{"compound": "Zn and Ge co-doped wurtzite AlN (8.33% and 8.33% of cation sites, respectively)", "system": "fully relaxed, single Al40Zn4Ge4N48 SQS", "method": "r2SCAN+rVV10", "remark": "the same calculation in HSE06 missed its lab check", "calculated bandgap energy (counting any defect levels) [eV]": 3.26}
{"compound": "non-polar orthorhombic (Pbcn) Hf0.5Zr0.5O2 with Ti on 12.5% of the cation sites", "system": "stress-free, one quasi-random Hf14Zr14Ti4O64 cell", "method": "HSE06 on r2SCAN+rVV10 geometries", "remark": "not checked against measurements", "calculated bandgap energy (counting any defect levels) [eV]": 5.08}
{"compound": "Sr-doped antipolar orthorhombic Pbca ZrO2 with 3.12% Sr on the cation sites and 1.56% charge-compensating O vacancies on the O sites", "system": "on a (001) polar-phase template at -1% epitaxial strain, in its own energetically favored orientation, one Zr31SrO63 quasirandom configuration", "method": "DFT-PBEsol", "remark": "not checked against measurements", "calculated bandgap energy (counting any defect levels) [eV]": 3.73}
{"compound": "wurtzite GaN with Zn on 4.17% of the cation sites and Ti on 4.17% of the cation sites", "system": "stress-free, one quasi-random Ga44Zn2Ti2N48 cell, lowest unconstrained path found for polarization reversal in 48 formula units", "method": "HSE06 on r2SCAN+rVV10 geometries", "calculated bandgap energy (at the transition state) [eV]": 3.02}
{"compound": "layered hexagonal (held flat) Al0.67Sc0.33N with Lu on 4.17% of the cation sites", "system": "stress-free, one quasi-random Al30Sc16Lu2N48 cell", "method": "HSE06 on r2SCAN+rVV10 geometries", "remark": "this method missed its lab check", "calculated bandgap energy (counting any defect levels) [eV]": 2.53}
{"compound": "180° ferroelectric domain wall parallel to (010) in the polar orthorhombic (Pca2_1) phase of HfO2", "system": "with the tetragonal pattern reversed and the polar layers in register, which is locally Pbca, strained across the polar axis by 0% along a and -3% along b", "method": "HSE06 on r2SCAN+rVV10 geometries", "remark": "not checked against measurements", "calculated bandgap energy (of a single domain, on the supercell's k-mesh) [eV]": 6.08, "calculated bandgap energy (with the walls, on the supercell's k-mesh) [eV]": 6.04, "valence band maximum relative to that of a single domain [eV]": -0.02, "CBM shift with respect to the single domain [eV]": -0.06}
{"compound": "Pb-substituted polar orthorhombic ZrO2 with Pb on 6.25% of cation sites and 3.12% of the O sites vacant to compensate it", "system": "fully relaxed, single Zr30Pb2O62 SQS", "method": "DFT-PBEsol", "remark": "not checked against measurements", "calculated bandgap energy (counting any defect levels) [eV]": 2.76}
{"compound": "HfO2:Sn (Pca2₁, Sn on 12.5% of cation sites)", "system": "fully relaxed, single Hf28Sn4O64 SQS", "method": "DFT-r2SCAN", "remark": "not checked against measurements", "calculated bandgap energy (counting any defect levels) [eV]": 4.41}
{"compound": "180° ferroelectric domain wall parallel to (100) in the polar orthorhombic (Pca2_1) phase of ZrO2", "system": "with the tetragonal pattern reversed and the polar layers in register, at +2% biaxial strain across the polar axis", "method": "HSE06 on r2SCAN+rVV10 geometries", "remark": "not checked against measurements", "calculated bandgap energy (of a single domain, on the supercell's k-mesh) [eV]": 5.53, "calculated bandgap energy (with the walls, on the supercell's k-mesh) [eV]": 5.15, "valence band maximum relative to that of a single domain [eV]": 0.25, "CBM shift with respect to the single domain [eV]": -0.13}
{"compound": "anatase TiO2 with 2 Al for Ti and 1 Mo for Ti in 8 formula units", "system": "lowest arrangement found, stress-free, space group Cm", "method": "DD-PBE0 on r2SCAN+rVV10 geometries", "remark": "not checked against measurements", "calculated bandgap energy [eV]": 3.50}
{"compound": "Gd-doped tetragonal (P42/nmc) ZrO2 with Gd on 12.5% of cation sites and compensating vacancies on 3.12% of O sites", "system": "fully relaxed, single Zr28Gd4O62 SQS", "method": "DFT-HSE06", "remark": "not checked against measurements; the tetragonal cell is distorted, and is tetragonal only on average; 4f levels left out", "calculated bandgap energy (counting any defect levels) [eV]": 5.58}
{"compound": "AlN, layered hexagonal, buckling suppressed by constraint, cation-site dopants Sr (4.17%) and Sn (4.17%)", "system": "fully relaxed, single Al44Sr2Sn2N48 SQS", "method": "HSE06 on r2SCAN+rVV10 geometries", "remark": "this method missed its lab check", "calculated bandgap energy (counting any defect levels) [eV]": 3.64}
{"compound": "cubic zinc-blende AlN with Ge substituted on 12.5% of the cation sites and 4.17% of the cation sites left vacant for charge compensation", "system": "fully relaxed, single Al40Ge6N48 SQS", "method": "HSE06 on r2SCAN+rVV10 geometries", "remark": "this method missed its lab check", "calculated bandgap energy (counting any defect levels) [eV]": 3.06}
{"compound": "cation-deficient rocksalt Al0.75Sc0.25N with 18.8% Ti and 6.25% compensating vacancies on the cation sublattice", "system": "fully relaxed, single Al24Sc12Ti9N48 SQS", "method": "HSE06 on r2SCAN+rVV10 geometries", "remark": "this method missed its lab check", "calculated bandgap energy (counting any defect levels) [eV]": 1.82}
{"compound": "Sc-doped tetragonal (P42/nmc) ZrO2 with Sc on 6.25% of cation sites and compensating vacancies on 1.56% of O sites", "system": "on a (001) polar-phase template at 0% epitaxial strain, in its own energetically favored orientation, one Zr30Sc2O63 quasirandom configuration", "method": "DFT-PBEsol", "remark": "not checked against measurements", "calculated bandgap energy (counting any defect levels) [eV]": 3.93}
{"compound": "HfO2:Sn (Pca2₁, Sn on 3.12% of cation sites)", "system": "fully relaxed, single Hf31SnO64 SQS", "method": "HSE06 on r2SCAN+rVV10 geometries", "remark": "not checked against measurements", "calculated bandgap energy (counting any defect levels) [eV]": 5.61}